Relaxed structures from a DFT study of AlH3(N(CH3)3) adsorbed on Al-terminated Al3Ti(110) precovered with 7.1 Br per nm²

They can include metastable forms and reference structures, such as a clean host or a free molecule. Learned potentials proposed many of the starting structures, and made any amorphous part.

A slab (Al67Br10C3H12NTi18), relaxed in rev-vdW-DF2 with the first 48 atoms held:
111
Lattice="10.842 0 0 -2.7105 12.9145 0 0 0 30" pbc="T T F"
Al 1.355 2.152 6
Al 4.066 2.152 6
Al 6.776 2.152 6
Al 9.487 2.152 6
Al -1.355 6.457 6
Al 1.355 6.457 6
Al 4.066 6.457 6
Al 6.776 6.457 6
Al -1.355 10.762 6
Al 1.355 10.762 6
Al 4.066 10.762 6
Al 6.776 10.762 6
Al 0 0 7.355
Ti 2.71 0 7.355
Al 5.421 0 7.355
Ti 8.132 0 7.355
Ti 0 4.305 7.355
Al 2.71 4.305 7.355
Ti 5.421 4.305 7.355
Al 8.132 4.305 7.355
Al 0 8.61 7.355
Ti 2.71 8.61 7.355
Al 5.421 8.61 7.355
Ti 8.132 8.61 7.355
Al 1.355 2.152 8.71
Al 4.066 2.152 8.71
Al 6.776 2.152 8.71
Al 9.487 2.152 8.71
Al -1.355 6.457 8.71
Al 1.355 6.457 8.71
Al 4.066 6.457 8.71
Al 6.776 6.457 8.71
Al -1.355 10.762 8.71
Al 1.355 10.762 8.71
Al 4.066 10.762 8.71
Al 6.776 10.762 8.71
Ti 0 0 10.066
Al 2.71 0 10.066
Ti 5.421 0 10.066
Al 8.132 0 10.066
Al 0 4.305 10.066
Ti 2.71 4.305 10.066
Al 5.421 4.305 10.066
Ti 8.132 4.305 10.066
Ti 0 8.61 10.066
Al 2.71 8.61 10.066
Ti 5.421 8.61 10.066
Al 8.132 8.61 10.066
Al 1.342 2.127 11.415
Al 4.076 2.134 11.42
Al 6.789 2.135 11.376
Al 9.472 2.13 11.387
Al 1.357 6.453 11.378
Al 4.075 6.457 11.376
Al 4.048 10.746 11.389
Al -1.345 10.79 11.354
Al 1.363 10.758 11.393
Al 6.777 10.793 11.421
Al -1.335 6.473 11.502
Al 6.769 6.479 11.507
Ti -0.006 4.29 12.716
Ti 5.433 4.297 12.708
Ti 8.141 8.655 12.713
Ti 2.697 0.027 12.791
Ti 8.124 0.002 12.822
Al 8.134 4.293 12.789
Ti 2.726 8.549 12.841
Al -0.002 0.007 12.944
Al 0.035 8.637 12.864
Al 5.423 8.628 12.869
Al 5.393 0.017 12.97
Al 2.717 4.221 12.97
Al 6.646 2.248 13.975
Al 9.612 2.254 14.011
Al -1.425 10.696 13.975
Al 1.36 10.788 14.025
Al 4.128 10.836 14.017
Al 1.331 6.375 14.058
Al 4.112 6.368 14.055
Al 1.375 2.149 14.218
Al 4.052 2.155 14.235
Al 6.774 10.7 14.22
Al -1.028 5.248 14.958
Al 6.462 5.242 14.962
Br 8.156 7.339 14.992
Br 8.115 1.103 15.613
Br 2.85 9.448 15.659
Br -0.14 11.634 15.899
Br 0.747 2.074 16.522
Br 0.601 6.435 16.501
Br 4.864 6.451 16.488
Br 4.491 2.268 16.576
Br 6.841 10.636 16.584
Br 8.136 4.495 16.746
H 3.756 12.242 17.183
H 1.395 12.721 18.312
Al 4.224 11.569 18.579
H 3.858 10.008 18.739
H 5.76 1.409 18.993
H 1.286 11.127 19.122
H 5.548 12.137 19.293
C 1.458 12.201 19.275
N 2.812 12.402 19.844
C 5.796 0.937 19.984
H 0.688 12.602 19.957
H 6.797 1.074 20.411
H 5.043 1.409 20.637
H 2.698 10.675 21.053
C 2.907 11.745 21.166
H 3.924 11.871 21.559
H 2.184 12.192 21.87

A slab (Al67Br10C3H12NTi18), relaxed in rev-vdW-DF2 with the first 48 atoms held:
111
Lattice="10.842 0 0 -2.7105 12.9145 0 0 0 30" pbc="T T F"
Al 1.355 2.152 6
Al 4.066 2.152 6
Al 6.776 2.152 6
Al 9.487 2.152 6
Al -1.355 6.457 6
Al 1.355 6.457 6
Al 4.066 6.457 6
Al 6.776 6.457 6
Al -1.355 10.762 6
Al 1.355 10.762 6
Al 4.066 10.762 6
Al 6.776 10.762 6
Al 0 0 7.355
Ti 2.711 0 7.355
Al 5.421 0 7.355
Ti 8.132 0 7.355
Ti 0 4.305 7.355
Al 2.71 4.305 7.355
Ti 5.421 4.305 7.355
Al 8.132 4.305 7.355
Al 0 8.61 7.355
Ti 2.711 8.61 7.355
Al 5.421 8.61 7.355
Ti 8.131 8.61 7.355
Al 1.355 2.152 8.71
Al 4.066 2.152 8.71
Al 6.776 2.152 8.71
Al 9.487 2.152 8.71
Al -1.355 6.457 8.71
Al 1.355 6.457 8.71
Al 4.066 6.457 8.71
Al 6.776 6.457 8.71
Al -1.355 10.762 8.71
Al 1.355 10.762 8.71
Al 4.066 10.762 8.71
Al 6.776 10.762 8.71
Ti 0 0 10.066
Al 2.711 0 10.066
Ti 5.421 0 10.066
Al 8.132 0 10.066
Al 0 4.305 10.066
Ti 2.71 4.305 10.066
Al 5.421 4.305 10.066
Ti 8.132 4.305 10.066
Ti 0 8.61 10.066
Al 2.711 8.61 10.066
Ti 5.421 8.61 10.066
Al 8.131 8.61 10.066
Al 1.341 2.126 11.418
Al 4.076 2.133 11.422
Al 6.788 2.134 11.379
Al 9.472 2.131 11.384
Al 1.356 6.453 11.38
Al 4.075 6.457 11.377
Al 4.049 10.746 11.383
Al -1.345 10.791 11.355
Al 1.362 10.759 11.387
Al 6.778 10.792 11.423
Al -1.336 6.473 11.505
Al 6.769 6.478 11.508
Ti -0.009 4.29 12.72
Ti 5.431 4.297 12.708
Ti 8.141 8.655 12.717
Ti 2.695 0.024 12.797
Ti 8.121 0.002 12.821
Al 8.132 4.291 12.794
Ti 2.727 8.547 12.841
Al 10.837 0.007 12.943
Al 0.035 8.637 12.866
Al 5.424 8.629 12.871
Al 5.393 0.019 12.961
Al 2.714 4.223 12.971
Al 6.643 2.247 13.985
Al 9.598 2.241 14.006
Al -1.424 10.695 13.974
Al 1.366 10.786 14.014
Al 4.128 10.83 14.007
Al 1.327 6.376 14.061
Al 4.112 6.366 14.058
Al 1.366 2.157 14.221
Al 4.046 2.156 14.233
Al 6.776 10.71 14.226
Al -1.033 5.247 14.962
Al 6.46 5.235 14.965
Br 8.147 7.339 14.997
Br 8.1 1.086 15.627
Br 2.856 9.457 15.671
Br -0.121 11.726 15.854
Br 0.762 2.093 16.532
Br 4.857 6.435 16.494
Br 0.6 6.455 16.507
Br 4.546 2.228 16.558
Br 6.849 10.691 16.588
Br 8.142 4.484 16.746
H 3.454 12 17.382
H 1.18 10.551 18.253
H 3.9 0.038 18.554
Al 3.942 11.677 18.89
H 4.463 10.181 19.175
C 1.35 10.409 19.328
H 1.928 9.487 19.48
C 1.359 12.817 19.63
H 4.639 12.898 19.676
H 0.376 10.326 19.842
N 2.118 11.564 19.856
H 4.656 0.754 20.002
H 0.389 12.779 20.155
C 2.36 11.375 21.305
H 2.941 10.457 21.456
H 2.934 12.229 21.688
H 1.403 11.3 21.85

A slab (Al67Br10C3H12NTi18), relaxed in rev-vdW-DF2 with the first 48 atoms held:
111
Lattice="10.842 0 0 -2.7105 12.9145 0 0 0 30" pbc="T T F"
Al 1.355 2.152 6
Al 4.066 2.152 6
Al 6.776 2.152 6
Al 9.487 2.152 6
Al -1.355 6.457 6
Al 1.355 6.457 6
Al 4.066 6.457 6
Al 6.776 6.457 6
Al -1.355 10.762 6
Al 1.355 10.762 6
Al 4.066 10.762 6
Al 6.776 10.762 6
Al 0 0 7.355
Ti 2.711 0 7.355
Al 5.421 0 7.355
Ti 8.132 0 7.355
Ti 0 4.305 7.355
Al 2.71 4.305 7.355
Ti 5.421 4.305 7.355
Al 8.132 4.305 7.355
Al 0 8.61 7.355
Ti 2.711 8.61 7.355
Al 5.421 8.61 7.355
Ti 8.131 8.61 7.355
Al 1.355 2.152 8.71
Al 4.066 2.152 8.71
Al 6.776 2.152 8.71
Al 9.487 2.152 8.71
Al -1.355 6.457 8.71
Al 1.355 6.457 8.71
Al 4.066 6.457 8.71
Al 6.776 6.457 8.71
Al -1.355 10.762 8.71
Al 1.355 10.762 8.71
Al 4.066 10.762 8.71
Al 6.776 10.762 8.71
Ti 0 0 10.066
Al 2.711 0 10.066
Ti 5.421 0 10.066
Al 8.132 0 10.066
Al 0 4.305 10.066
Ti 2.71 4.305 10.066
Al 5.421 4.305 10.066
Ti 8.132 4.305 10.066
Ti 0 8.61 10.066
Al 2.711 8.61 10.066
Ti 5.421 8.61 10.066
Al 8.131 8.61 10.066
Al 1.343 2.127 11.418
Al 4.075 2.129 11.426
Al 6.786 2.133 11.382
Al 9.472 2.131 11.38
Al 1.357 6.454 11.382
Al 4.075 6.456 11.379
Al 4.049 10.749 11.376
Al -1.344 10.791 11.357
Al 1.36 10.762 11.392
Al 6.777 10.792 11.422
Al -1.336 6.475 11.503
Al 6.77 6.477 11.508
Ti -0.007 4.295 12.717
Ti 5.431 4.295 12.714
Ti 8.142 8.654 12.714
Ti 2.695 0.017 12.799
Ti 8.123 0.002 12.819
Al 8.133 4.29 12.794
Ti 2.732 8.549 12.838
Al 10.837 0.006 12.942
Al 0.04 8.635 12.869
Al 5.426 8.62 12.873
Al 5.396 0.016 12.95
Al 2.715 4.227 12.98
Al 6.645 2.247 13.991
Al 9.6 2.243 14
Al -1.428 10.688 13.971
Al 1.375 10.778 14.022
Al 4.137 10.82 13.992
Al 1.336 6.381 14.069
Al 4.11 6.373 14.065
Al 4.046 2.148 14.242
Al 1.367 2.158 14.213
Al 6.779 10.709 14.225
Al 6.462 5.234 14.967
Al -1.032 5.257 14.962
Br 8.145 7.342 14.998
Br 8.107 1.081 15.635
Br 2.881 9.602 15.768
Br -0.135 11.731 15.82
Br 0.765 2.147 16.526
Br 0.59 6.447 16.5
Br 4.849 6.406 16.503
Br 4.568 2.052 16.559
Br 6.801 10.685 16.592
Br 8.142 4.49 16.742
H -0.589 12.685 18.55
H 1.637 11.016 18.849
H 2.772 1.217 19.366
C 2.107 0.351 19.48
H 1.077 0.696 19.673
H -0.941 10.647 19.767
H 5.262 0.34 20.144
Al 1.818 11.823 20.24
N -0.123 12.413 20.594
C -0.986 11.212 20.707
H -2.03 11.506 20.908
H -0.617 10.579 21.524
H 2.092 10.939 21.556
H 3.192 1.15 21.764
C 2.548 0.267 21.86
H 1.516 0.586 22.084
H 0.213 12.552 22.677

A slab (Al66Br10Ti18), relaxed in rev-vdW-DF2 with the first 48 atoms held:
94
Lattice="10.842 0 0 -2.7105 12.9145 0 0 0 30" pbc="T T F"
Al 1.355 2.152 6
Al 4.066 2.152 6
Al 6.776 2.152 6
Al 9.487 2.152 6
Al -1.355 6.457 6
Al 1.355 6.457 6
Al 4.066 6.457 6
Al 6.776 6.457 6
Al -1.355 10.762 6
Al 1.355 10.762 6
Al 4.066 10.762 6
Al 6.776 10.762 6
Al 0 0 7.355
Ti 2.711 0 7.355
Al 5.421 0 7.355
Ti 8.132 0 7.355
Ti 0 4.305 7.355
Al 2.71 4.305 7.355
Ti 5.421 4.305 7.355
Al 8.132 4.305 7.355
Al 0 8.61 7.355
Ti 2.711 8.61 7.355
Al 5.421 8.61 7.355
Ti 8.131 8.61 7.355
Al 1.355 2.152 8.71
Al 4.066 2.152 8.71
Al 6.776 2.152 8.71
Al 9.487 2.152 8.71
Al -1.355 6.457 8.71
Al 1.355 6.457 8.71
Al 4.066 6.457 8.71
Al 6.776 6.457 8.71
Al -1.355 10.762 8.71
Al 1.355 10.762 8.71
Al 4.066 10.762 8.71
Al 6.776 10.762 8.71
Ti 0 0 10.066
Al 2.711 0 10.066
Ti 5.421 0 10.066
Al 8.132 0 10.066
Al 0 4.305 10.066
Ti 2.71 4.305 10.066
Al 5.421 4.305 10.066
Ti 8.132 4.305 10.066
Ti 0 8.61 10.066
Al 2.711 8.61 10.066
Ti 5.421 8.61 10.066
Al 8.131 8.61 10.066
Al 1.363 2.138 11.424
Al 4.052 2.149 11.391
Al 6.753 2.122 11.43
Al 9.514 2.126 11.392
Al 1.356 6.455 11.376
Al 4.076 6.462 11.376
Al 4.046 10.744 11.386
Al -1.333 10.798 11.357
Al 1.363 10.766 11.387
Al 6.783 10.788 11.417
Al -1.333 6.476 11.512
Al 6.766 6.485 11.526
Ti 8.134 0.002 12.737
Ti 0.002 4.285 12.711
Ti 5.436 4.284 12.717
Ti 8.148 8.67 12.727
Ti 2.704 0.051 12.807
Al 8.136 4.301 12.845
Ti 2.736 8.556 12.847
Al 5.415 0.032 12.942
Al 10.831 0.018 12.921
Al 2.719 4.286 12.87
Al 0.044 8.649 12.876
Al 5.429 8.664 12.886
Al -1.419 10.724 13.973
Al 1.373 10.805 14.011
Al 4.145 10.891 14.021
Al 4.105 2.23 14.123
Al 9.475 2.19 14.093
Al 1.34 6.385 14.063
Al 4.131 6.378 14.059
Al 6.774 2.161 14.205
Al 6.778 10.773 14.236
Al 1.322 2.267 14.262
Al -1.012 5.233 14.952
Al 6.476 5.24 14.955
Br 8.158 7.358 14.994
Br 2.855 9.588 15.738
Br -0.131 11.82 15.823
Br 10.466 1.537 16.24
Br 2.957 2.762 16.244
Br 6.412 1.207 16.369
Br 0.623 6.404 16.505
Br 4.87 6.419 16.5
Br 6.689 10.633 16.584
Br 8.165 4.483 16.72
